Calculated properties

compound, symmetry, case, functional, result
PrCu2Sn2, P4/nmm, "(100) surface, 6.6 Å slab", PBEsol, average DOS within approximately ±0.2 eV of the Fermi level 1.812 states/eV per atom; degree of spin polarisation around E_F 73.91 %; maximum atom-resolved spin moment 2.265 μB
Mn5Ir, P-62m, "(10-10) surface, 11.3 Å film", LDA, average DOS within approximately ±0.2 eV of the Fermi level 1.231 states/eV per atom
Y4Au5In, P4/mmm, "(110) surface, 5.0 Å film", HSE06, average DOS within approximately ±0.2 eV of the Fermi level 0.602 states/eV per atom
Sr2PdAg, P2_1/m, "(010) surface, 9.2 Å slab", r2SCAN, average DOS within approximately ±0.2 eV of the Fermi level 0.571 states/eV per atom
SrFeB, P4/nmm, "(100) surface, 9.2 Å film", PBEsol, average DOS within approximately ±0.2 eV of the Fermi level 0.809 states/eV per atom; degree of spin polarisation around E_F -29.20 %; maximum atom-resolved spin moment 0.860 μB
SrCu3, R-3m, "(11-20) surface, 4.2 Å slab", r2SCAN, average DOS within approximately ±0.2 eV of the Fermi level 0.397 states/eV per atom
Mg2Ga, R32, "(10-10) surface, 6.2 Å film", PBEsol, average DOS within approximately ±0.2 eV of the Fermi level 0.445 states/eV per atom
In3Te, R-3m, "(11-20) surface, 8.2 Å slab", r2SCAN, average DOS within approximately ±0.2 eV of the Fermi level 0.361 states/eV per atom